Simulation summary

Compound & Symmetry & Case & Theory & Calculated band-gap energy [eV] & lab value \\
\hline
K$_{2}$AgAuS$_{2}$ & Pmmn, No. 59 & - & HSEsol+SOC & 0.55 & - \\
1T-SnS$_{2}$ & - & shear strain of +3.6% between the [1$\bar{1}$00] and [11$\bar{2}$0] directions & HSE06+D3 & 2.23 & unstrained SnS2 (CdI2 type, berndtite, P-3m1): band gap = 2.2 eV \\
IrTeBr & C2/m, No. 12 & - & HSE06+D3(BJ) & 1.50 & - \\
SrPb5Te6 & C2/m & +3% biaxial strain in the (001) plane, other dimensions held & HSE & 1.55 & - \\
InAl4AsSb4 & I-4 & at 1 GPa & HSEsol & 1.71 & - \\
cinnabar-type HgSe & - & shear strain of +1.2% between the [11$\bar{2}$0] and [1$\bar{1}$00] directions & evGW@r²SCAN & 1.70 & unstrained HgSe (F-43m): band gap = 0.0 eV (zero-gap material) \\
Zr$_{2}$PdAuGa$_{2}$ & P3m1, No. 156 & ordered, space group P3m1, 50% unlike pairs & PBEsol+DMFT & 0.00 & - \\
HfZr$_{2}$S$_{4}$Se$_{2}$ & P$\bar{3}$m1, No. 164 & - & HSEsol & 1.17 & - \\
NaUO$_{4}$ & R$\bar{3}$m, No. 166 & biaxially strained by +3.6% in the (0001) plane, cell otherwise fixed & r²SCAN+SOC & 0.00 & - \\
TiSnS$_{2}$Se$_{2}$ & Cm, No. 8 & uniaxial strain ε = -0.8% along [010] & HISS & 0.00 & - \\
CsSnSb & P6$_{3}$mc, No. 186 & - & HSE & 0.49 & - \\
Sb$_{4}$SeS & P$\bar{3}$m1, No. 164 & in the unit cell of Bi$_{4}$SeS & optPBE-vdW & 0.00 & - \\
chalcopyrite-type ZnSiP$_{2}$ & - & -2.4% isotropic strain within the (110) plane & N12 & 1.14 & unstrained ZnSiP2 (chalcopyrite, I-42d): band gap = 2.07 eV (298 K, pseudodirect, possibly indirect) \\
CaCu$_{2}$In$_{2}$S$_{5}$ & P1, No. 1 & - & HSEsol & 1.21 & - \\
CdSiN$_{2}$ & R$\bar{3}$m, No. 166 & in the unit cell of CdCN$_{2}$ & HSE & 0.00 & - \\
In7GaSe5S3 & P3m1 & - & HSE06+D3 & 1.21 & - \\
ZnZrF6 & R-3m & on the lattice of CdZrF6 & HSE & 8.13 & - \\
Mg2SnSe4 & Fd-3m & +0.8% biaxial strain in the (001) plane & HSE & 0.47 & - \\
CoAg3Au2Sn8 & Pm & - & HSE & 0.00 & - \\
PbZn$_{4}$Se$_{5}$ & I$\bar{4}$m2, No. 119 & - & HSE & 1.75 & - \\
GaVO4 & P1 & - & GGA-PBEsol & 2.29 & - \\
NpAu$_{2}$Si$_{2}$ & I4/mmm, No. 139 & - & HSE & 0.00 & - \\
AsSeI & P$\bar{1}$, No. 2 & in the unit cell of AsSI & DD-r²SCANH & 1.34 & - \\
PbCdSe2 & Pmc21 & - & AM05 & 1.58 & - \\
Ti$_{5}$Te$_{4}$ & I4/m, No. 87 & - & PBEsol+DMFT & 0.00 & - \\
WC-type RuB & - & uniaxial strain ε = -1.6% along [11$\bar{2}$0] & OFR2 & 0.00 & - \\
Bi$_{2}$Sb$_{4}$SeTe$_{8}$ & Cm, No. 8 & - & HSE06+D3 & 0.63 & - \\
EuNiSnGe$_{2}$ & I4mm, No. 107 & in the unit cell of CaNiSnGe$_{2}$ & rMS-RPBEl & 0.00 & - \\
Co$_{3}$Ge & Fm$\bar{3}$m, No. 225 & - & r²SCAN & 0.00 & - \\
tetragonal CsO$_{2}$ & I4/mmm, No. 139 & - & GGA-PBEsol & 0.00 & - \\
C$_{3}$H$_{5}$NSe$_{2}$ & P$\bar{1}$, No. 2 & - & HSE06+D3(BJ) & 3.59 & - \\
SnGe2SSe5 & Cm & +2.4% biaxial strain in the (001) plane, other dimensions held & HSE06+D3 & 1.05 & - \\